Ba0.5Sr0.5Zr0.75Ti0.25O3/KNb0.75Sb0.25O3 heterostructure, coherently strained to (001)-oriented KTaO3 | a dielectric-dependent hybrid + spin-orbit coupling | VBO (Ba0.5Sr0.5Zr0.75Ti0.25O3 − KNb0.75Sb0.25O3) -0.273 eV | theoretical E_g(Ba0.5Sr0.5Zr0.75Ti0.25O3) 4.603 eV | theoretical E_g(KNb0.75Sb0.25O3) 3.187 eV
Pa(101) with an AuSn4(001) overlayer | r2SCAN+rVV10 | ideal work of separation (W_sep) 2.17 J/m2 | shortest nearest-neighbor distance across the interface 2.93 Å | junction contact potential 0.71 eV